With PBEsol, we obtain for the band of the C-C stretch of CH bonded to two C and Hf (the higher in wavenumber of 2 such; 2 modes per cell) at the reacting site before the step O-Hf(C5H5)(OH)2* + H2O → O-Hf(OH)3* + CpH (earlier: HfCp(NMe2)3 binds at O-H and loses NMe2 as HNMe2, then H2O replaces the grafted group's NMe2 with OH, releasing HNMe2 (twice)) on α-cristobalite SiO2(101) slab bearing 4.9 single silanols (≡Si-OH) per square nanometer of surface (1.6 nm² per periodic cell) (remark: not checked against measurements) an infrared intensity I⊥ (per cell, field perpendicular to the surface plane) of 0.0 km/mol.